silicon nitride wet-etch step in which two HF molecules cleave the Si-N bond of the model cluster Si(NHSiH3)2(NH2)-NHSiH3 in water, 3 further explicit waters, etchant at 1 mol/L, its parts already together, associative path by LC-ωPBE-D3(BJ)/SMD//B3LYP-D4 (remark: this method missed its lab check) -> Gibbs energy of the reactant complex relative to the separated reactants (25 °C) -18.5 kJ/mol, Gibbs energy of the first transition state relative to the separated reactants (Si-F forms and H transfer, 25 °C) 20.9 kJ/mol, Gibbs energy of the first intermediate relative to the separated reactants (adduct, 25 °C) -40.4 kJ/mol, Gibbs energy of the second transition state relative to the separated reactants (2 H transfers, 25 °C) -28.5 kJ/mol, Gibbs energy of the second intermediate relative to the separated reactants (adduct, 25 °C) -47.2 kJ/mol, Gibbs energy of the third transition state relative to the separated reactants (Si-N breaks, 25 °C) -9.0 kJ/mol
α-cristobalite SiO2(101) surface with 4.9 single silanols/nm², etch step (*NH)SiF2(CH3) + HF(g) → *NH2 + SiF3(CH3)(g) (HF breaking the last Si-N back bond), 1.63 nm² cell by r²SCAN+rVV10 -> length of the new N-H bond in the product 1.01 Å
monoclinic hafnia, point defect Ag_Hf, charge -2, spin 1/2, about C1 symmetry, nucleus: Hf with 7 O at 1.97 to 2.25 Å, 3.82 Å from the atom with the most spin by DD-PBE0 on HSE06 geometries -> net spin on the atom (in its Voronoi cell) 0.006 electrons
silicon oxycarbide (amorphous, 9 at% C, 0 at% H, model formula Si42C10O64), reaction Si-C + HCl → Si-Cl + H-C of one molecule with one Si-C bond, at one 1.89 Å bond picked as typical, with the attacked Si bonded to 2 O and 2 C, and the leaving C to 4 Si at angles of 82°, 112° and 120° to the bond, in the product by r²SCAN+rVV10 (remark: the glass is a bond-switching model) -> distance from the attacked Si to the leaving C 2.96 Å, distance from the attacked Si to the molecule's Cl 2.10 Å, distance from the molecule's Cl to the transferred H 2.61 Å, distance from the leaving C to the transferred H 1.10 Å
one Ar atom on free-standing graphene with a divacancy rebuilt as three pentagons and three heptagons by r²SCAN+rVV10 (remark: r2SCAN+rVV10 missed its lab check on the few such cases measured; bonds of the sheet break open; the path crosses beside the opening) -> energy relative to the free gas (at the transition state for passing through) 20.71 eV, barrier to pass through the sheet from its physisorption well 20.81 eV
amorphous In-Ga oxide (In:Ga = 3:1), O atom (of those within 4 Å) whose 1s level changes most at an O vacancy holding two H (charge 0) by LAK on r²SCAN geometries (remark: such values missed their lab check; a learned potential made the glass) -> size of the quadrupole coupling C_Q of ¹⁷O (mean over 8 sites) 3.30 MHz, size of the quadrupole coupling C_Q of ¹⁷O (lowest of 8 sites) 1.62 MHz, size of the quadrupole coupling C_Q of ¹⁷O (highest of 8 sites) 5.46 MHz, scatter (1σ) of the size of the quadrupole coupling C_Q of ¹⁷O (over 8 sites) 1.66 MHz
rhodium (100) surface with adsorbed SiCl, 1.16 nm² cell by optB88-vdW//rev-vdW-DF2 (remark: a forced packing, past saturation) -> mean formation energy per adsorbate (12.0 per nm², against SiH4(g), HCl(g) and H2(g)) -2.25 eV, mean formation energy per adsorbate (13.8 per nm², against SiH4(g), HCl(g) and H2(g)) -1.51 eV
Ni [Fm-3m], Ti on Ni's site next to a vacancy of Ni, in the lowest form on its migration path by RPBE -> local moment on the solute -0.3 μB, change in the total moment from the defect -4.2 μB